First-principles data

r²SCAN gives Zr2Co2Ga3Al7 (Pma2) a volume of 15.8 Å³ per atom.